DFT results

When P-for-Si substitution at the Σ11 (113)[1-10] symmetric tilt grain boundary in cubic fluorite-type CoSi2 (solute coverage of one atom per 0.94 nm²) is calculated with r2SCAN meta-GGA (remark: not checked against measurements), the segregation energy from a substitutional site in bulk CoSi2 (negative if bound) (most stable site) is -0.26 eV.